Formula, Space group, System, Method, Remark, Result
ordered AlTe₀.₅Se₀.₅, -, "Sn_Al (next to 1 Al and 3 Te) in a sheet, 1 in 18", GGA-PBE, doubtful, electron work function 3.92 eV
D03 Mn₃Si, -, "Mn_Si⁰, 32-atom cell", LAK, doubtful, density of electronic states g(E) within roughly 0.4 eV on either side of the Fermi level 0.619 states/eV per atom; spin polarization near the Fermi level 42.68 %; net μ_spin per cell 52.69 μ_B; maximum spin magnetic moment on a single atom 3.075 μ_B
ordered PdSi₀.₅Ge₀.₅, P2₁, -, PW91, "doubtful: the average over energy may be far from the value at the Fermi level itself, and can even change the other way", density of electronic states g(E) within roughly 0.4 eV on either side of the Fermi level 0.332 states/eV per atom
Bi₂Sb₂Se₃Te₃, C2/m, "2D form, 1 layer", HSE, -, valence band maximum below the vacuum level 5.52 eV
Co3O4, Fd-3m, "neutral N interstitial, 28-atom cell, Co-rich", GGA-PBEsol, doubtful: it includes the strain energy of another functional's geometry, defect formation enthalpy ΔHf 2.89 eV
ordered Ge₀.₅Si₀.₅O₂, I4₁/amd, -, GGA-PBE, -, ΔHf -1.81 eV atom⁻¹
PbO, -, 2D form, HSEsol, -, valence band maximum below the vacuum level 5.20 eV
Sn₃S₂Se₄, R3, "2D form, 2 layers", r2SCAN+D3(BJ), doubtful, conduction band minimum below the vacuum level 5.39 eV